{"formula": "4H-SiC", "sg": "P63mc", "case": "Ca on Si's site, 4H polytype, charge +1, spin 3/2, on the quasi-cubic site of Si, about Cs symmetry, nucleus: Si with 4 C at 1.86 to 1.89 Å, 1.86 Å from the atom with the most spin, mean of 6 alike", "xc": "DD-PBE0 on HSE06 geometries", "remark": "a state with opposed spins is lower; the ground state is unsure; the isotropic part lacks core polarization", "A_iso(²⁹Si) [MHz]": 8.25, "²⁹Si dipolar hyperfine coupling T (A∥ = a_iso + 2T) [MHz]": 0.14}
{"formula": "diamond cubic elemental silicon", "sg": "Fd3̄m", "case": "gold–manganese complex (Au_Si–Mnᵢ), charge +1, spin 3/2, about C3v symmetry, nucleus: Si with 4 Si at 2.35 to 2.42 Å and 1 Mn at 2.77 Å, 2.77 Å from the atom with the most spin, mean of 3 alike", "xc": "r2SCAN on HSE06 geometries", "remark": "may be spin-contaminated; sensitive to the k-mesh; the isotropic part lacks core polarization", "A_iso(²⁹Si) [MHz]": -5.09, "²⁹Si dipolar hyperfine coupling T (A∥ = a_iso + 2T) [MHz]": -1.67}